Ge on Si's site near the interface of HfO2/SiO2 on Si(001), 0.7 Å into the amorphous SiO2 from interface 2, the first interface of SiO2 with HfO2, at a site bonded to 4 O, Fermi level at the VBM of Si, against Ge and Si by r²SCAN (remark: one site in one model; not converged with the cell's size; not checked against measurements) -> defect formation energy in charge state 0 3.70 eV
a-InGaZnO (In:Ga:Zn = 2:3:1), O atom (bonded to 1 In, 1 Ga and 2 Zn; 3.37 Å from the defect) at an O vacancy (charge +2; the missing O was bonded to 1 In, 1 Ga and 1 Zn; nearest metals Zn at 2.3 Å, In at 2.4 Å, Ga at 2.6 Å, In at 3.0 Å and In at 3.2 Å) by LAK on r²SCAN geometries (remark: such values missed their lab check; a learned potential made the glass; includes a lasting rearrangement of the glass; the sign means little, as η is near 1) -> ¹⁷O quadrupolar coupling constant C_Q -2.93 MHz
monoclinic HfO2 [P21/c], F on O's site next to Y on Hf's site, charge -1, spin 1/2, on the O site with 3 Hf at a mean 2.08 Å, about C1 symmetry, nucleus: Hf with 6 O at 2.07 to 2.27 Å and 1 F at 2.16 Å, with the most spin by HSE (remark: hardly checked against measurements for such a metal; the orbital term is left out, and may be large; the isotropic part lacks core polarization) -> ¹⁷⁷Hf HFC principal value A_ii (lowest in magnitude) 4.25 MHz, hafnium-177 hyperfine interaction tensor eigenvalue with the middle absolute value -14.3 MHz, principal component of A(¹⁷⁷Hf) with the largest absolute value -21.6 MHz
amorphous Ga-Zn mixed oxide with a molar Ga-to-Zn ratio of 2:1, 96 O atoms, quenched, defect-free, sample ID 7 by r²SCAN (remark: such values missed their lab check; a learned potential made the glass) -> average magnitude of the ¹⁷O quadrupole coupling constant C_Q over all O atoms 4.89 MHz, ⟨abs(C_Q)⟩ of ¹⁷O over the 3 sites with 2 metal–O bonds each 5.25 MHz, ⟨abs(C_Q)⟩ of ¹⁷O over the 81 sites with 3 metal–O bonds each 5.12 MHz, ⟨abs(C_Q)⟩ of ¹⁷O over the 12 sites with 4 metal–O bonds each 3.21 MHz
first transition state in the aqueous cleavage of the Al-N bond of Al(NH2)2(NH3)-NHAl(NH2)2(NH3) (a cluster model of AlN) by H2O2 (keeping its O-O bond), 3 further explicit waters, etchant at 1 mol/L, a path on which the metal first binds the new group; at this point: Al-O forms by ωB97M-V/SMD//B3LYP-D4 -> Wiberg bond order (WBO) of the aluminum–nitrogen bond to the leaving group 0.45, central Al atomic charge (IAO) 1.39 e, leaving-nitrogen IAO charge -1.00 e, Wiberg bond index (WBI) for the incipient Al–O bond 0.10
amorphous In-Ga mixed oxide with a molar In-to-Ga ratio of 1:2, In atom (bonded to 6 O at 2.05 to 2.26 Å), quenched, defect-free, sample ID 3 by HSE06 on r²SCAN geometries (remark: such values missed their lab check, which had only other elements; a learned potential made the glass) -> ¹¹⁵In NQCC (C_Q) -200 MHz
O in a subsurface interstitial site of TiN(100), 1.4 × 10¹⁴ O atoms/cm², most stable position down to a depth of 2.15 Å by BEEF-vdW on rescaled rev-vdW-DF2 geometries (remark: the same calculation in rev-vdW-DF2 missed its lab check on pure metals; a host atom moved far off its site) -> energy of absorption of oxygen with respect to gaseous H2O minus H2 (negative when exothermic) 2.66 eV, energy relative to the O adatom 3.32 eV
bare m-ZrO2(-111) surface, Cl atom (bonded to Al, and to Zr of the surface; one of 2 alike) of intact adsorbed AlCl3, surface coverage 0.75 nm⁻² by PBEsol ΔSCF on r²SCAN+rVV10 geometries (remark: its lab check passed, but had no case like this; at best metastable, as a reacted form is lower) -> Cl 2p3/2 binding energy (referenced to the vacuum level of the adsorbate-free surface, calibrated to one measured line) 204.36 eV
reaction Si2H6* → 2 SiH3* on Ru/Si-terminated CsCl-type RuSi(110) precovered with 6.2 CO per nm², periodic surface cell of 0.97 square nanometres by optB88-vdW//rev-vdW-DF2 (remark: the same calculation in rev-vdW-DF2 missed its lab check on clean surfaces' barriers; an adsorbate has partly split; an adsorbed state may be short-lived; it may split as it lands) -> activation barrier relative to the adsorbed reactant 0.59 eV
α-cristobalite SiO2(101) with 4.9 single silanols per nm², reaction La-O-H* + GaMe3 → La-O-GaMe2* + CH4 (next cycle's ligand exchange; following O-H* + LaCp3 → O-La(C5H5)2* + CpH and then O-La(C5H5)2* + H2O → O-La(C5H5)(OH)* + CpH and then O-La(C5H5)(OH)* + H2O → O-La(OH)2* + CpH; the grafted La is bonded to two O and two OH of the surface), 1.63 nm² cell by RPBE//r²SCAN+rVV10 (remark: r2SCAN+rVV10 missed its lab check on barriers; the starting surface has a lower form) -> forward barrier from the adsorbed state 1.07 eV, E(TS) − E(separated reactants) 0.80 eV, transition-state energy relative to the adsorbed products 1.36 eV
isolated Ta adatom on Ir(111) under 3% biaxial compressive strain by r²SCAN+rVV10 (remark: this method missed its lab check on metal adatoms) -> adatom adsorption energy, E_ads = E(slab+atom) − E(slab) − E(atom) -7.877 eV
zirconium(III) nitride (ZrN) [Fm-3m, cubic], antimony impurity atoms dissolved, rich limits from the elemental reference phases or the onset of spontaneous vacancy formation, neglecting secondary compound phases by RPBE on r²SCAN geometries (remark: the same calculation in r2SCAN missed its lab check) -> equilibrium activation energy for diffusion by the Zr vacancy mechanism, relative to its most stable site (Zr-rich limit) 5.61 eV, activation energy for N-vacancy-mediated diffusion at equilibrium under Zr-rich conditions, referenced to the most stable site 2.66 eV, activation energy for Zr-vacancy-mediated diffusion at equilibrium under N-rich conditions, referenced to the most stable site 3.40 eV, equilibrium activation energy for diffusion by the N vacancy mechanism, relative to its most stable site (N-rich limit) 8.33 eV
polar orthorhombic (Pca21) HfO2 with Y on 12.5% of the cation sites and compensating vacancies on 3.12% of the O sites, (111) film at -2% biaxial strain, one quasi-random Hf28Y4O62 cell, single domain, axis 1 the long one and 3 along the polarization as counted from fluorite by GGA-PBEsol (remark: not checked against measurements) -> d33,f along the film normal -2.13 pm/V
Al3Ru2 [I4/mmm, tetragonal], S in an interstitial position, ground-state configuration, S adjacent to 2 Al and 4 Ru, for H2S reacting to give dissolved S and free H2 by r²SCAN+rVV10 on rescaled r²SCAN geometries (remark: not checked against measurements) -> E_sol (no ZPE) 2.32 eV, heat of solution with the ZPE correction calculated in r2SCAN 2.27 eV
Ge(111) with a single hydrogen atom chemisorbed on each first-layer germanium atom, etch step (*Ge)GeH3 + H2O(g) → *GeH + GeH3(OH)(g) (H2O breaking the last Ge-Ge back bond), lateral cell size: 1.25 nm² by transition-state theory on HSE06-D3(BJ)//r²SCAN+rVV10 with a ωB97M-V cluster correction (remark: r2SCAN+rVV10 missed its lab check on barriers) -> log10 of the reaction rate per free site in s⁻¹ from the gas phase at 1 Torr and 25 °C -26.2, log10 of the reaction rate per free site in s⁻¹ from the gas phase at 1 Torr and 250 °C -14.2, log10 of the reaction rate per free site in s⁻¹ from the gas phase at 1 Torr and 600 °C -7.8, log₁₀[k(25 °C)/s⁻¹] for reaction from the adsorbed complex -18.2
glassy Ga2O3, Ga atom (neighbours O at 1.83, 1.84 and 1.87 Å; H at 1.53 Å; nearest metal Ga at 3.01 Å; 1.53 Å from the defect) at interstitial H (charge -1; as H on metal; nearest metals Ga at 1.5 Å, Ga at 2.6 Å, Ga at 2.6 Å, Ga at 2.7 Å and Ga at 3.4 Å) by HSE06 on r²SCAN geometries (remark: such values missed their lab check; a learned potential made the glass; usually not the lowest form at this charge) -> nuclear quadrupole coupling constant C_Q of ⁷¹Ga -24.4 MHz, asymmetry parameter η of the electric field gradient tensor 0.60